Simulation summary

binary-encounter-Bethe (BEB) theory on Hartree-Fock orbitals with an ωB97M-V threshold gives gaseous Mn(MeCp)(CO) (name: carbonyl(methylcyclopentadienyl)manganese) (remark: not checked against measurements; Hartree-Fock's electronic state may differ from DFT's) a ⟨σ_ion v⟩ for Maxwellian electrons at kT_e = 2 eV of 1e-15 m³/s, a ⟨σ_ion v⟩ for Maxwellian electrons at kT_e = 3 eV of 5.6e-15 m³/s, a ⟨σ_ion v⟩ for Maxwellian electrons at kT_e = 5 eV of 2.8e-14 m³/s and a ⟨σ_ion v⟩ for Maxwellian electrons at kT_e = 10 eV of 1.3e-13 m³/s.